N12 run on ordered Cd0.75Zn0.25S0.75Te0.25 (space group #156), uniaxial strain ε = +1% along [11-20] finished: strain-induced change in total energy = 0.178 meV atom⁻¹, longitudinal stress in uniaxial tension (+) or compression (−) = 0.419 GPa
r2SCAN+rVV10 run on SnHf2S4Se2 (space group #156), +1.5% equibiaxial strain in (0001) finished: strain-induced change in total energy = 5.152 meV atom⁻¹, mean in-plane stress (negative in compression) = 2.354 GPa
SevenNet-0 (machine-learned potential) run on InAlGa4N6 (space group #146), ε_biax = +2% in the (11-20) plane, all other strains zero finished: strain-induced change in total energy = 11.46 meV atom⁻¹, mean in-plane stress (negative in compression) = 7.246 GPa
PET-OMat-S (machine-learned potential) run on ScY5Sb6 (space group #12), -1.5% equibiaxial strain in (001) finished: strain-induced change in total energy = 3.361 meV atom⁻¹, mean in-plane stress (negative in compression) = -1.236 GPa
SG4 run on Hg2Ge2PAs3 (space group C2), +0.5% biaxial strain in the (001) plane finished: strain-induced change in total energy = 0.406 meV atom⁻¹, mean in-plane stress (negative in compression) = 0.600 GPa
EAM (force field) run on CuNi2Pd4Co (space group #99), ε_biax = +2% in the (001) plane, all other strains zero finished: strain-induced change in total energy = 10.78 meV atom⁻¹, mean in-plane stress (negative in compression) = 6.307 GPa
PET-OMat-S (machine-learned potential) run on NbTl2O3F (space group #107), uniaxial strain ε = -1.5% along [100] finished: strain-induced change in total energy = 1.633 meV atom⁻¹, longitudinal stress in uniaxial tension (+) or compression (−) = -1.928 GPa
SOGGA run on Hg2Cd3Te5 (space group R3m), +1% biaxial strain in the (11-20) plane finished: strain-induced change in total energy = 1.217 meV atom⁻¹, mean in-plane stress (negative in compression) = 0.651 GPa
DFT (PBEsol) run on AlAsSSe3 (space group P1), +1.6% uniaxial strain along [010] finished: strain-induced change in total energy = 0.076 meV atom⁻¹, longitudinal stress in uniaxial tension (+) or compression (−) = 0.196 GPa
DFT (r2SCAN) run on delafossite GaAgO2 (space group #166), +0.75% equibiaxial strain in (0001) finished: strain-induced change in total energy = 1.215 meV atom⁻¹, mean in-plane stress (negative in compression) = 2.391 GPa
SevenNet-l3i5 (machine-learned potential) run on ZrTiO4 (space group Pmmm), -1.2% uniaxial strain along [010] finished: strain-induced change in total energy = 1.987 meV atom⁻¹, longitudinal stress in uniaxial tension (+) or compression (−) = -4.412 GPa
MACE-MPA-0+D3(BJ) (machine-learned potential) run on Cu2SrO2 (space group #141), -1.5% equibiaxial strain in (100) finished: strain-induced change in total energy = 3.979 meV atom⁻¹, mean in-plane stress (negative in compression) = -3.031 GPa
DFT (r2SCAN) run on NiAg8 (space group #139), +3% equibiaxial strain in (001) finished: strain-induced change in total energy = 5.563 meV atom⁻¹, mean in-plane stress (negative in compression) = 1.602 GPa
PET-OMat-S (machine-learned potential) run on Au5Ti3 (space group #123), strained +2.25% in shear between [001] and [100] finished: strain-induced change in total energy = 1.686 meV atom⁻¹, shear stress = 1.394 GPa
r2SCAN+D3(BJ) run on ordered Ti0.25Zr0.75SSe (space group #156), uniaxially strained by +1% along [1-100], zero transverse strain finished: strain-induced change in total energy = 0.857 meV atom⁻¹, longitudinal stress in uniaxial tension (+) or compression (−) = 1.289 GPa
DFT (r2SCAN) run on SiGe4C3 (space group #121), +3% equibiaxial strain in (100) finished: strain-induced change in total energy = 21.31 meV atom⁻¹, mean in-plane stress (negative in compression) = 7.820 GPa